According to N12, rhombohedral Y5P (R-3m) has a density of states within about 0.4 eV of the Fermi energy of 1.315 states/eV per atom.
At the r2SCAN meta-GGA level, monoclinic SrNiCuAu (Pm) (superlattice with 1/1 periodicity) (remark: doubtful: the average over energy may be far from the value at the Fermi level itself, and can even change the other way) shows a density of states within about 0.4 eV of the Fermi energy of 0.525 states/eV per atom.
At the DFT-LDA level, cubic IrAl2 (Fm-3m) shows a density of states within about 0.4 eV of the Fermi energy of 0.410 states/eV per atom.
According to r2SCAN+D3(BJ), tetragonal Ta2S (P4/nmm) has a density of states within about 0.4 eV of the Fermi energy of 0.467 states/eV per atom.